crystal, symmetry, case, functional, remark, energy relative to the ferromagnetic start [meV per V atom]
PbVO3, P4mm, spins alternating (110) planes, PBE+D3(BJ), doubtful, -19.74